DFT results

formula; space group; case; functional; remark; energy of substitution [eV]
ordered ZnS0.5Se0.25Te0.25; I-4; Sb_Se center, 1 in 5; r²SCAN; -; 2.6
Ba3Si6N2O12; P-3; C_N center, 1 in 4; r²SCAN; doubtful: two programs disagree under PBEsol; 4.0
Ag4BiSb; F-43m; Sn_Bi center, 1 in 4; r2SCAN+SOC; doubtful: it includes the strain energy of another functional's geometry; -0.1
La2NiGeO6; C2/m; In_Ge center, 1 in 4; r2SCAN+rVV10; "not the ground state; doubtful: it includes the strain energy of another functional's geometry"; 2.2
Ti2Ag; I4/mmm; Ga_Ti center, 1 in 18; PET-OMAD-S (machine-learned potential); -; -0.5
ScPt2Si2; P4/nmm; Ti_Sc center, 1 in 8; r2SCAN+SOC; doubtful: it includes the strain energy of another functional's geometry; 1.3
Ba5Pd2Sn; Fmmm; K_Ba center (site 3 of 3), 1 in 20; MS1; doubtful: it includes the strain energy of another functional's geometry; 0.6
InGa5P6; Pmm2; Si_Ga center (site 3 of 3), 1 in 10; LDA; doubtful: it includes the strain energy of another functional's geometry; 1.2
ordered Mg0.125Cd0.125Hg0.75S; P-42m; Se_S center (next to 1 Cd and 3 Hg), 1 in 16; PET-MAD-S 1.6 (machine-learned potential); -; 0.0
tetragonal AgInS2; -; Y_Ag center, 1 in 8; r2SCAN+D3(BJ); -; -1.5
Si11C; P-4m2; Ge_Si center (site 4 of 6), 1 in 44; GGA-PBEsol; -; 0.1
chalcopyrite CdGeP2; I-42d; Pb substituting for Ge, 1 in 8; GGA-PBEsol; -; 1.0